According to HSE06 on r2SCAN geometries, an O atom (bonded to 2 In and 1 Ga at 1.83 to 2.23 Å) in amorphous InGaZnO4 (cooled at 3 K/ps) (defect-free, quenched sample 5) (remark: such values missed their lab check; a learned potential made the glass) has a quadrupole coupling C_Q of ¹⁷O of 5.57 MHz.